First-principles data

When SnGe2O6 (Pbcn) is calculated with r2SCAN, the ρ_calc is 6.66 g/cc and the E_coh is 4.92 eV atom⁻¹.

We ran the Boltzmann equation for a metal (on r2SCAN's electron-phonon coupling, with PBEsol's spin-orbit correction) on La3PbN (Pm-3m) and found that its electron mean free path λ (300 K) is 3.8 nm, its electron-phonon resistivity ρe-ph at room temperature is 44.09 micro-ohm cm, its 300 K resistivity of 8-nm-wide square nanowires from r2SCAN, corrected for spin-orbit interaction where applicable is 56.5 micro-ohm cm, its electron Drude lifetime τD at room temperature from r2SCAN, with spin–orbit correction if any is 7.0 fs, its resistivity along the most resistive direction divided by that along the least resistive (r²SCAN, any spin-orbit correction included) is 1.00 and its phonon-limited resistivity at room temperature along the most conductive direction (r2SCAN, with any spin-orbit correction) is 44.09 micro-ohm cm.

When AgPS (Pnma) is calculated with r2SCAN+D4, the shear modulus μ is 17 GPa and the elastic modulus (E) is 48 GPa.

When Cr3SiB4 (Pmmm) (wavelength: 633, thickness: 10) is calculated with PBEsol, the colour coordinate b* is 11, the chroma C* is 11, the solar absorptivity of a planar surface is 43 %, the visible light transmission (VLT) at 10 nm film thickness is 19 %, the hyperbolic window width ΔE is 0.00 eV and the difference in reflectivity between polarization directions at a wavelength of 633 nm is 7 points.

When Nb2Se (C2/m) is calculated with r2SCAN, from the optical spectrum, the ωp,intra is 2.45 eV.

We ran Meep, on r2SCAN on Mn6Ru2H (I4/mmm) and found that its polarization extinction ratio (PER) of the wire grid at 193 nm is 10.5 dB and its TM transmittance of the wire-grid polarizer at 193 nm is 26 %.

When Li2MgSi (P-43m) is calculated with r2SCAN, at 300 K with vibrations, the vibrationally corrected r²SCAN volume at room temperature is 16.46 Å³ per atom.

When Y4As3 (R-3m) is calculated with optB86b-vdW, the formation energy is -1.35 eV atom⁻¹.

When the (211) surface of ZnSiAsP (I212121) is calculated with r2SCAN, the surface energy is 0.93 J/m².

We ran r2SCAN+DMFT at 600 K with J = 1.2 eV and a fixed double counting on LiMnN2 (I-42d) (j: 1.2, double counting: fixed, bands: r2scan, kelvin: 600) and found that its relative resistivity variation (assumed scattering rate 1/τ → 0.1/τ) is 7 % and its paramagnetic DMFT electronic thermal conductivity at 600 K is 5.2 W/m-K.

We ran r2SCAN on KPd2Pb (Pmmn) and found that its current spin polarization P (majority minus minority) is 0.00 %, its lowest plasma frequency ωp along any direction is 1.25 eV, its maximum directional plasma frequency ωp,max is 6.12 eV, its ρ × λ is 20.6 10⁻¹⁶ Ω m², its product of bulk resistivity and mean free path along the most favourable axis is 10.4 10⁻¹⁶ Ω m² and its ρλ along the worst axis is 141.6 10⁻¹⁶ Ω m².

When Hf(CN2)2 (Pbcn) is calculated with HSE06, the κL along the highest-κL direction (BTE, HSE06, 300 K) is 2.88 W/m-K.